Calculations on AlB3P3As in Pm with PBEsol yield an energy of formation of -0.15 eV per atom.

In experiments on unstrained MnNi (L1_0, P4/mmm), the band gap is 0 eV (a metal, no gap). With r2SCAN, we obtain for B2 MnNi (uniaxial [111] strain of +3%) a calculated band gap of 0.00 eV.

With r²SCAN+SOC, we obtain for BiHgAs in P3m1 a density of states within about 0.4 eV of the Fermi level of 0.298 states/eV per atom.

With r²SCANh, we obtain for KCsH2Cl4 in I422 a calculated band gap of 6.71 eV.

With r2SCAN, we obtain for cobalt ditelluride (CoTe2) in Pnnm a density of states within about 0.2 eV of the Fermi level of 0.886 states/eV per atom.

Calculations on Ag3PoF in Pm-3m with r2SCAN yield a density of states within about 0.4 eV of the Fermi level of 0.136 states/eV per atom.

Calculations on PbBeSb2 in I-42d (-1% (100) biaxial strain) with r2SCAN yield a density of states within about 0.2 eV of the Fermi level of 0.102 states/eV per atom, an energy relative to the unstrained cell of 1.406 meV/atom and a mean in-plane stress, positive in tension of -0.771 GPa.

Calculations on TaNiSi in F-43m (+1% biaxial strain in the (001) plane) with HSE06 yield a calculated band gap of 0.00 eV.

Calculations on inverse perovskite PbSr3O (+1% (110) biaxial strain) with r2SCAN yield a lowest optical phonon at the zone centre (negative if imaginary) of 61.84 cm⁻¹.

With optPBE-vdW, we obtain for WAlS4 in Cmmm (+1.8% shear strain between [100] and [001]) (remark: without LO-TO splitting) a top optical phonon of 423 cm⁻¹.

In the lab, SnO2 (P42/mnm) shows a band gap of 3.7 eV (rutile, 0 K). With HSE12, we obtain for rutile tin(IV) oxide a calculated band gap of 3.38 eV.

Calculations on K2RbCsBr4 in P2/m (in the unit cell of CsRbK2Cl4) with HSE06 yield a lowest optical phonon at the zone centre (negative if imaginary) of 27.23 cm⁻¹.